formula; symmetry; theory; calculated smallest valence-to-conduction band gap at the same k-point [eV]
Na2HCl; R-3m; PBEsol+D3(BJ); 4.106